DFT results

We ran DFT-r2SCAN on a (1 1 0) slab of Zn2ZrMg [P4/mmm] (slab thickness = 6.5 Å) and found that its DOS near E_F (about ±0.2 eV) is 0.718 states/eV per atom.

When a (1 1 0) slab of InNbHf [I4mm] (slab thickness = 22.6 Å) is calculated with OFR2, the DOS near E_F (about ±0.2 eV) is 1.259 states/eV per atom.

When a (0 0 1) slab of Ta2Ti3C4 [C2/m] (slab thickness = 19.6 Å) is calculated with DFT-PBEsol, the DOS near E_F (about ±0.2 eV) is 0.451 states/eV per atom.

When CrW3B4 [Imm2] is calculated with DFT-r2SCAN, the DOS near E_F (about ±0.2 eV) is 0.395 states/eV per atom.

We ran DFT-HSE06 on a (100)-oriented slab of AlMn2Si (~8 Å thick, indexed on the ordered crystal's axes) and found that its DOS near E_F (about ±0.2 eV) is 0.262 states/eV per atom, its spin polarization around the Fermi energy is 0.65 % and its largest local magnetic moment (spin contribution) is 3.629 μ_B.

We ran DFT-r2SCAN on a (1 1 0) slab of Cu2PdY3 [P4/mmm] (slab thickness = 4.9 Å) and found that its DOS near E_F (about ±0.2 eV) is 0.864 states/eV per atom.

We ran BEEF-vdW on La3IrAu [Cmcm] and found that its DOS near E_F (about ±0.2 eV) is 0.922 states/eV per atom.

We ran DFT-HSE06 on a (1 0 0) slab of CoGe2 [C2/m] (slab thickness = 14.4 Å) and found that its DOS near E_F (about ±0.2 eV) is 0.324 states/eV per atom.